Measurements on SiO2 (amorphous) find an ionisation energy of 9.4 eV.
Task: estimate the HSE06@PBE result for the (100) surface plane of low cristobalite (silicon dioxide) (slab thickness = 10.1 Å).
Answer: ionisation energy 8.2 eV

Q: What does HSE06@PBE give for the (001) surface plane of monoclinic NaSbO2 (sodium antimonite) (C2/c) (slab thickness = 6.6 Å)?
A: The conduction band minimum below the vacuum level is 2.9 eV.

Q: What does PBEsol give for the hexagonal PdNiSi (10-10) surface (P-62m) (slab thickness = 5.3 Å)?
A: The near-Fermi-level density of states (DOS, window half-width ≈ 0.2 eV) is 0.398 states/eV per atom.

In experiments on ScAg (Pm-3m), a = 3.412 Å (CsCl type, 298 K).
Q: What does PBE give for B2 ScAg?
A: The a is 3.437 angstrom, the density is 6.252 g/cc, the average distance from each atom to its closest neighbor is 2.976 angstrom and the mean Ag–neighbor distance (8 nearest neighbors) is 2.976 angstrom.

Task: estimate the r2SCAN result for Ba2ZrSnO6 (P4/mmm) (remark: doubtful: it includes the strain energy of another functional's geometry).
Answer: heat of formation -3.1 eV/atom

Task: estimate the rev-vdW-DF2 result for the (110) surface of NbRu2Al (Fm-3m) (8.7 Å film).
Answer: work function Φ 4.7 eV

Task: estimate the GLLB-SC result for trigonal Ga2AlAs3 (P3m1).
Answer: computed band gap 1.0 eV

Q: What does LDA give for an atomically thin sheet of orthorhombic PbBr2 (lead(II) bromide) (Cmce) (2 ML)?
A: The conduction band minimum below the vacuum level is 4.4 eV.